DFT results

Formula	Space group	System	Theory	Remark	Result
Pd3Al	Pm-3m	-	MVS	-	density of states within about 0.2 eV of the Fermi energy 0.711 states/eV per atom; ⟨vF⟩ 3.789 10⁵ m/s
Sr2RhZn	R3m	-	DFT (PBEsol)	-	density of states within about 0.2 eV of the Fermi energy 0.727 states/eV per atom; ⟨vF⟩ 4.003 10⁵ m/s
Pu2Pt2In	P4/mbm	-	DFT (r2SCAN)	not the ground state	density of states within about 0.2 eV of the Fermi energy 1.095 states/eV per atom; degree of spin polarisation around EF 46.09 %; max. atomic spin moment ms 4.763 Bohr magnetons
L12 ZrPt3	Pm-3m	-	DFT (LDA)	-	density of states within about 0.2 eV of the Fermi energy 0.162 states/eV per atom
Co2PdFe4	I4mm	-	DFT (r2SCAN)	-	density of states within about 0.2 eV of the Fermi energy 0.512 states/eV per atom; degree of spin polarisation around EF -52.79 %; max. atomic spin moment ms 3.123 Bohr magnetons
Zn2InSb2	P-3m1	-	DFT (r2SCAN)	-	density of states within about 0.2 eV of the Fermi energy 0.321 states/eV per atom
V6CrGe	Pm-3	under an applied pressure of 9 GPa	DFT (PBEsol)	-	density of states within about 0.2 eV of the Fermi energy 0.780 states/eV per atom
ordered Ge0.75Sn0.25C	Pm	-	DFT (PBEsol)	-	density of states within about 0.2 eV of the Fermi energy 0.274 states/eV per atom
Ru2CoSn	F-43m	constrained to the Fe2CoSn lattice	DFT (PBEsol)	-	density of states within about 0.2 eV of the Fermi energy 1.425 states/eV per atom; ⟨vF⟩ 1.871 10⁵ m/s; max. atomic spin moment ms 1.230 Bohr magnetons
MgVN2	P6_3/mmc	constrained to the MgMoN2 lattice	OFR2	-	density of states within about 0.2 eV of the Fermi energy 0.226 states/eV per atom; degree of spin polarisation around EF -67.50 %; max. atomic spin moment ms 0.846 Bohr magnetons
BaAuAgGe2	I-4m2	-	DFT (r2SCAN)	-	density of states within about 0.2 eV of the Fermi energy 0.345 states/eV per atom
Pd5Mn2Sb	I4/mmm	-	OFR2	not the ground state	density of states within about 0.2 eV of the Fermi energy 0.469 states/eV per atom; degree of spin polarisation around EF 4.70 %; max. atomic spin moment ms 3.889 Bohr magnetons
Lu2Mo2C3	C2/m	(001)-plane biaxial strain: +0.75%	SCAN	-	density of states within about 0.2 eV of the Fermi energy 0.300 states/eV per atom
Hf4Ru3Zn	P4/mmm	under an applied pressure of 4 GPa	AM05	-	density of states within about 0.2 eV of the Fermi energy 0.266 states/eV per atom
GeBi2Se2Te2	R-3m	under an applied pressure of 6 GPa	DFT (r2SCAN)	doubtful	density of states within about 0.2 eV of the Fermi energy 0.389 states/eV per atom
CoSi	C2/m	-	hybrid DFT (HSE06)	-	density of states within about 0.2 eV of the Fermi energy 0.302 states/eV per atom
Nb3Ga4	Immm	-	DFT (PBEsol)	-	density of states within about 0.2 eV of the Fermi energy 0.439 states/eV per atom
Ni3Sb2	Ibam	-	hybrid DFT (HSE06)	-	density of states within about 0.2 eV of the Fermi energy 0.333 states/eV per atom
Ba2IrPtO6	Fm-3m	-	DFT (LDA)	-	density of states within about 0.2 eV of the Fermi energy 1.108 states/eV per atom
V2NbGa2	P4/mbm	-0.8% uniaxial strain along [110]	v2-sregTM	-	density of states within about 0.2 eV of the Fermi energy 0.500 states/eV per atom
Ag3Sn	P6_3/mmc	-	HSE12s	-	density of states within about 0.2 eV of the Fermi energy 0.180 states/eV per atom
LuCuBi2	P4/nmm	-	AM05	-	density of states within about 0.2 eV of the Fermi energy 0.332 states/eV per atom
PdSnBiSb	Pm	constrained to the NiSnBiSb lattice	DFT (PBEsol)	-	density of states within about 0.2 eV of the Fermi energy 0.466 states/eV per atom
Co3GeO4	I-42m	-	TM	-	density of states within about 0.2 eV of the Fermi energy 0.316 states/eV per atom; degree of spin polarisation around EF -83.92 %; max. atomic spin moment ms 2.283 Bohr magnetons